First-principles data

Formula	System	Functional	Remark	Result
SiO2 on the polar faces of GaN	N vacancy (charge 0; spin moment 1 μB; 1.3 Å into the GaN from the interface at the Ga face (0001) of GaN; nearest its centre are O at 0.2 Å, Ga at 2.0 Å and Ga at 2.0 Å) in a stack	PBEsol on HSE06 geometries	atoms' shifts narrowly missed their lab check; one small model of the interface; atoms move off their sites	initial-state O 1s binding-energy shift caused by the defect (one atom 0.2 Å from the defect's centre) 2.44 eV; initial-state Ga 2p binding-energy shift caused by the defect (one atom 2.0 Å from the defect's centre, the lower in value of 2 sorts there) -0.22 eV; initial-state Ga 2p binding-energy shift caused by the defect (one atom 2.0 Å from the defect's centre, the higher in value of 2 sorts there) 0.29 eV; initial-state Ga 2p binding-energy shift caused by the defect (one atom 2.1 Å from the defect's centre, the lower in value of 2 sorts there) 0.24 eV; initial-state Ga 2p binding-energy shift caused by the defect (one atom 2.1 Å from the defect's centre, the higher in value of 2 sorts there) 0.36 eV; initial-state O 1s binding-energy shift caused by the defect (one atom 2.9 Å from the defect's centre) -0.96 eV
SiO2/4H-SiC(1-100) stack	Si on C's site (charge +1; spin moment 1 μB; 0.3 Å into the amorphous SiO2 from the interface; nearest its centre are Si at 0.0 Å, O at 1.6 Å and Si at 2.2 Å) in a stack	PBEsol on HSE06 geometries	atoms' shifts narrowly missed their lab check; one small model of the interface	initial-state O 1s binding-energy shift caused by the defect (one atom 1.6 Å from the defect's centre) 0.39 eV; initial-state Si 2p binding-energy shift caused by the defect (one atom 2.2 Å from the defect's centre) 0.26 eV; initial-state Si 2p binding-energy shift caused by the defect (one atom 2.3 Å from the defect's centre) 0.63 eV; initial-state Si 2p binding-energy shift caused by the defect (one atom 2.4 Å from the defect's centre) 0.64 eV; initial-state Si 2p binding-energy shift caused by the defect (one atom 2.8 Å from the defect's centre) 0.59 eV; initial-state C 1s binding-energy shift caused by the defect (one atom 3.0 Å from the defect's centre) 0.82 eV
amorphous Al2O3 on the (001) surface of bixbyite In2O3	W on In's site with added H (charge +3; spin moment 1 μB; at the interface; nearest its centre are O at 0.9 Å, H at 1.5 Å and W at 1.5 Å) in a stack	PBEsol on HSE06 geometries	atoms' shifts narrowly missed their lab check; one small model of the interface; includes a wider rearrangement of the stack	initial-state O 1s binding-energy shift caused by the defect (one atom 3.7 Å from the defect's centre) 0.56 eV; initial-state O 1s binding-energy shift caused by the defect (one atom 3.8 Å from the defect's centre, the lower in value of 2 sorts there) 0.86 eV; initial-state O 1s binding-energy shift caused by the defect (one atom 3.8 Å from the defect's centre, the higher in value of 2 sorts there) 1.15 eV; initial-state Al 2p binding-energy shift caused by the defect (one atom 4.4 Å from the defect's centre) 0.61 eV
(100)-oriented orthorhombic Hf0.5Zr0.5O2 on amorphous SiO2	O vacancy with 2 La in place of Hf and Zr beside it (charge -2; 0.8 Å into the orthorhombic Hf0.5Zr0.5O2 from the interface; nearest its centre are La at 1.7 Å, O at 1.9 Å and La at 1.9 Å) in a stack	PBEsol on HSE06 geometries	atoms' shifts narrowly missed their lab check; one small model of the interface; the alloy is an ordered stand-in	initial-state O 1s binding-energy shift caused by the defect (one atom 1.9 Å from the defect's centre) -0.46 eV; initial-state O 1s binding-energy shift caused by the defect (one atom 2.2 Å from the defect's centre) -0.97 eV; initial-state O 1s binding-energy shift caused by the defect (one atom 2.7 Å from the defect's centre, the 3rd highest in value of 3 sorts there) -1.28 eV; initial-state O 1s binding-energy shift caused by the defect (one atom 2.7 Å from the defect's centre, the 2nd highest in value of 3 sorts there) -0.76 eV; initial-state O 1s binding-energy shift caused by the defect (one atom 2.7 Å from the defect's centre, the highest in value of 3 sorts there) -0.60 eV; initial-state O 1s binding-energy shift caused by the defect (one atom 2.8 Å from the defect's centre) -0.61 eV
interface model of monoclinic HfO2(001) on a-SiO2	O vacancy (charge -1; spin moment 1 μB; 2.5 Å into the monoclinic HfO2 from the interface; nearest its centre are Hf at 1.9 Å, Hf at 2.1 Å and Hf at 2.2 Å) in a stack	PBEsol on HSE06 geometries	atoms' shifts narrowly missed their lab check; one small model of the interface	initial-state O 1s binding-energy shift caused by the defect (one atom 2.6 Å from the defect's centre, the higher in value of 2 sorts there) -0.07 eV; initial-state O 1s binding-energy shift caused by the defect (one atom 2.7 Å from the defect's centre) -0.29 eV; initial-state O 1s binding-energy shift caused by the defect (one atom 2.8 Å from the defect's centre) -0.32 eV; initial-state O 1s binding-energy shift caused by the defect (one atom 3.0 Å from the defect's centre) -0.23 eV; initial-state O 1s binding-energy shift caused by the defect (one atom 3.1 Å from the defect's centre) -0.25 eV; initial-state O 1s binding-energy shift caused by the defect (one atom 3.4 Å from the defect's centre) -0.31 eV
amorphous Al2O3 on amorphous InGa3Zn2O8	O vacancy (charge +2; 1.9 Å into the amorphous Al2O3 from the interface; nearest its centre are O at 2.0 Å, Al at 2.2 Å and Al at 2.3 Å) in a stack	PBEsol on HSE06 geometries	atoms' shifts narrowly missed their lab check; one small model of the interface	initial-state O 1s binding-energy shift caused by the defect (one atom 2.8 Å from the defect's centre, the higher in value of 2 sorts there) 1.00 eV; initial-state Al 2p binding-energy shift caused by the defect (one atom 2.8 Å from the defect's centre, the lower in value of 2 sorts there) 0.63 eV; initial-state Al 2p binding-energy shift caused by the defect (one atom 2.8 Å from the defect's centre, the higher in value of 2 sorts there) 0.73 eV; initial-state O 1s binding-energy shift caused by the defect (one atom 2.9 Å from the defect's centre, the 3rd highest in value of 3 sorts there) 0.73 eV; initial-state O 1s binding-energy shift caused by the defect (one atom 2.9 Å from the defect's centre, the 2nd highest in value of 3 sorts there) 0.83 eV; initial-state O 1s binding-energy shift caused by the defect (one atom 2.9 Å from the defect's centre, the highest in value of 3 sorts there) 0.92 eV
amorphous Al2O3 on amorphous InGaZn4O7	interstitial H (charge +1; 2.1 Å into the amorphous InGaZn4O7 from the interface; nearest its centre are H at 0.0 Å, O at 1.0 Å and O at 2.4 Å) in a stack	PBEsol on HSE06 geometries	atoms' shifts narrowly missed their lab check; one small model of the interface	initial-state O 1s binding-energy shift caused by the defect (one atom 3.0 Å from the defect's centre, the higher in value of 2 sorts there) 0.29 eV; initial-state Zn 2p binding-energy shift caused by the defect (one atom 3.0 Å from the defect's centre) 0.12 eV; initial-state O 1s binding-energy shift caused by the defect (one atom 3.1 Å from the defect's centre) 0.21 eV
HfO2/SiO2 on Si0.75Ge0.25(001) strained to Si	Si dangling bond (backed by one Ge, one O and one Si) with added OH (charge 0; 0.2 Å into the amorphous SiO2 from the Si0.75Ge0.25/SiO2 interface at the channel's upper face; nearest its centre are O at 0.5 Å, H at 1.0 Å and Si at 1.3 Å) in a stack	PBEsol on HSE06 geometries	atoms' shifts narrowly missed their lab check; one small model of the interface; the alloy is an ordered stand-in	initial-state O 1s binding-energy shift caused by the defect (one atom 3.8 Å from the defect's centre) -0.02 eV; initial-state Si 2p binding-energy shift caused by the defect (one atom 4.0 Å from the defect's centre, the lower in value of 2 sorts there) -0.02 eV; initial-state Si 2p binding-energy shift caused by the defect (one atom 4.0 Å from the defect's centre, the higher in value of 2 sorts there) 0.05 eV; initial-state Si 2p binding-energy shift caused by the defect (one atom 4.1 Å from the defect's centre) -0.03 eV; initial-state O 1s binding-energy shift caused by the defect (one atom 4.4 Å from the defect's centre) 0.09 eV; initial-state Ge 2p binding-energy shift caused by the defect (one atom 4.7 Å from the defect's centre) -0.01 eV
a-SiO2/a-InGaZnO4 stack	Ga vacancy with added 2 H (charge +1; 2.1 Å into the amorphous InGaZnO4 from the interface; nearest its centre are H at 1.0 Å, H at 1.2 Å and O at 1.7 Å) in a stack	PBEsol on HSE06 geometries	atoms' shifts narrowly missed their lab check; one small model of the interface; includes a wider rearrangement of the stack; an unsure alignment; atoms move off their sites	initial-state O 1s binding-energy shift caused by the defect (one atom 1.7 Å from the defect's centre, the lower in value of 2 sorts there) 0.74 eV; initial-state O 1s binding-energy shift caused by the defect (one atom 1.7 Å from the defect's centre, the higher in value of 2 sorts there) 0.80 eV; initial-state O 1s binding-energy shift caused by the defect (one atom 1.8 Å from the defect's centre) 0.89 eV; initial-state O 1s binding-energy shift caused by the defect (one atom 2.4 Å from the defect's centre) 0.27 eV; initial-state Ga 2p binding-energy shift caused by the defect (one atom 2.6 Å from the defect's centre) 0.88 eV; initial-state In 3d binding-energy shift caused by the defect (one atom 2.7 Å from the defect's centre) 0.58 eV
a-HfO2/a-InGaZn4O7 stack	O vacancy (charge 0; 0.6 Å into the amorphous InGaZn4O7 from the interface; nearest its centre are Ga at 1.5 Å, Hf at 2.0 Å and Zn at 2.0 Å) in a stack	PBEsol on HSE06 geometries	atoms' shifts narrowly missed their lab check; one small model of the interface	initial-state O 1s binding-energy shift caused by the defect (one atom 3.5 Å from the defect's centre) 0.12 eV; initial-state Zn 2p binding-energy shift caused by the defect (one atom 3.5 Å from the defect's centre, the lower in value of 2 sorts there) 0.03 eV; initial-state Zn 2p binding-energy shift caused by the defect (one atom 3.5 Å from the defect's centre, the higher in value of 2 sorts there) 0.18 eV
Si2N2O on (001)-oriented Si	N vacancy (charge +1; 0.7 Å into the amorphous Si2N2O from the interface; nearest its centre are O at 0.4 Å, Si at 1.6 Å and Si at 2.1 Å) in a stack	PBEsol on HSE06 geometries	atoms' shifts narrowly missed their lab check; one small model of the interface; atoms move off their sites	initial-state O 1s binding-energy shift caused by the defect (one atom 0.4 Å from the defect's centre) 0.43 eV; initial-state Si 2p binding-energy shift caused by the defect (one atom 1.6 Å from the defect's centre) 0.40 eV; initial-state Si 2p binding-energy shift caused by the defect (one atom 2.1 Å from the defect's centre) 0.05 eV; initial-state N 1s binding-energy shift caused by the defect (one atom 2.6 Å from the defect's centre) 0.18 eV; initial-state Si 2p binding-energy shift caused by the defect (one atom 2.6 Å from the defect's centre) 0.21 eV; initial-state N 1s binding-energy shift caused by the defect (mean over 2 atoms 2.7 Å from the defect's centre, the lower in value of 2 sorts there) 0.10 eV
TiN(001)/amorphous ZrO2/TiN(001) with an excess of 5.2 O atoms nm⁻²	interstitial H (2.0 Å into the amorphous ZrO2 from the electrode's outer plane; nearest its centre are H at 0.0 Å, O at 1.0 Å and O at 2.0 Å) in a stack	PBEsol on r2SCAN geometries	atoms' shifts narrowly missed their lab check; one small model of the interface	initial-state O 1s binding-energy shift caused by the defect (one atom 1.0 Å from the defect's centre) 0.69 eV; initial-state O 1s binding-energy shift caused by the defect (one atom 2.0 Å from the defect's centre) 0.05 eV; initial-state O 1s binding-energy shift caused by the defect (one atom 2.3 Å from the defect's centre) 0.09 eV; initial-state N 1s binding-energy shift caused by the defect (one atom 2.4 Å from the defect's centre) 0.08 eV; initial-state Ti 2p binding-energy shift caused by the defect (one atom 2.4 Å from the defect's centre) -0.05 eV; initial-state O 1s binding-energy shift caused by the defect (one atom 2.5 Å from the defect's centre) 0.03 eV
amorphous Ta2O5 between TiN(001) electrodes with 5.2 more O per nm²	N on O's site (2.0 Å into the amorphous Ta2O5 from the electrode's outer plane; nearest its centre are N at 0.0 Å, Ti at 1.8 Å and Ta at 1.9 Å) in a stack	PBEsol on r2SCAN geometries	atoms' shifts narrowly missed their lab check; one small model of the interface	initial-state O 1s binding-energy shift caused by the defect (one atom 3.0 Å from the defect's centre) -0.06 eV; initial-state N 1s binding-energy shift caused by the defect (one atom 3.1 Å from the defect's centre) -0.13 eV; initial-state O 1s binding-energy shift caused by the defect (one atom 3.1 Å from the defect's centre) -0.04 eV; initial-state Ti 2p binding-energy shift caused by the defect (one atom 3.2 Å from the defect's centre) -0.01 eV; initial-state O 1s binding-energy shift caused by the defect (one atom 3.2 Å from the defect's centre) -0.16 eV; initial-state N 1s binding-energy shift caused by the defect (one atom 3.3 Å from the defect's centre) -0.11 eV
a-ZrO2/a-Al2O3 stack	interstitial H (charge -1; 3.1 Å into the amorphous Al2O3 from the interface; nearest its centre are H at 0.0 Å, Al at 1.6 Å and O at 2.5 Å) in a stack	PBEsol on HSE06 geometries	atoms' shifts narrowly missed their lab check; one small model of the interface; includes a wider rearrangement of the stack	initial-state O 1s binding-energy shift caused by the defect (one atom 2.7 Å from the defect's centre) -0.04 eV; initial-state Al 2p binding-energy shift caused by the defect (one atom 2.7 Å from the defect's centre) 0.08 eV; initial-state Al 2p binding-energy shift caused by the defect (one atom 2.9 Å from the defect's centre) -0.17 eV; initial-state Al 2p binding-energy shift caused by the defect (mean over 2 atoms 3.0 Å from the defect's centre) -0.05 eV; initial-state O 1s binding-energy shift caused by the defect (one atom 3.0 Å from the defect's centre) -0.12 eV; initial-state O 1s binding-energy shift caused by the defect (one atom 3.1 Å from the defect's centre, the lower in value of 2 sorts there) -0.26 eV
Hf0.5Zr0.5O2 on Si(001) with an interfacial SiO2 layer	O vacancy (charge 0; 0.8 Å into the amorphous SiO2 from the SiO2/Hf0.5Zr0.5O2 interface nearest the channel's lower face; nearest its centre are O at 0.8 Å, Si at 2.1 Å and Hf at 2.2 Å) in a stack	PBEsol on HSE06 geometries	atoms' shifts narrowly missed their lab check; one small model of the interface; atoms move off their sites	initial-state O 1s binding-energy shift caused by the defect (one atom 2.8 Å from the defect's centre, the lower in value of 2 sorts there) -0.19 eV; initial-state O 1s binding-energy shift caused by the defect (one atom 2.8 Å from the defect's centre, the higher in value of 2 sorts there) -0.10 eV; initial-state O 1s binding-energy shift caused by the defect (one atom 2.9 Å from the defect's centre) -0.01 eV; initial-state O 1s binding-energy shift caused by the defect (one atom 3.0 Å from the defect's centre, the lower in value of 2 sorts there) -0.32 eV; initial-state O 1s binding-energy shift caused by the defect (one atom 3.0 Å from the defect's centre, the higher in value of 2 sorts there) 0.11 eV; initial-state O 1s binding-energy shift caused by the defect (one atom 3.3 Å from the defect's centre, the lower in value of 2 sorts there) -0.04 eV
HfO2 on Si(001)	Si dangling bond (backed by two Si and one O) with P in place of the Si (charge 0; 0.4 Å into the Si from the interface; nearest its centre are P at 0.0 Å, O at 1.7 Å and Si at 2.3 Å) in a stack	PBEsol on HSE06 geometries	atoms' shifts narrowly missed their lab check; one small model of the interface	initial-state O 1s binding-energy shift caused by the defect (mean over 2 atoms 4.1 Å from the defect's centre) -0.02 eV